Fe7Hf2 (C2/m) | PET-OMat-S (machine-learned potential) (remark: without LO-TO splitting) | top zone-centre optical mode 362 1/cm
Co9NbHf2 (R-3m) | PET-OMat-S (machine-learned potential) (remark: without LO-TO splitting) | top zone-centre optical mode 349 1/cm
V2RhCo (P4/mmm) | PBEsol (remark: without LO-TO splitting) | top zone-centre optical mode 285 1/cm
InGe2Te3 (Immm) | PBEsol (remark: without LO-TO splitting) | top zone-centre optical mode 140 1/cm
ZnSr2O2I2 (C2/m) | LDA (remark: without LO-TO splitting) | top zone-centre optical mode 663 1/cm
C2H3P (Cmc21), P = 3 GPa | vdW-DF3-opt2 (remark: without LO-TO splitting) | top zone-centre optical mode 2924 1/cm
Al2Co3Mn (P4/mmm) | PBEsol (remark: without LO-TO splitting) | top zone-centre optical mode 387 1/cm
Hf3Mn5Zn2 (Amm2) | PET-OMat-S (machine-learned potential) (remark: without LO-TO splitting) | top zone-centre optical mode 246 1/cm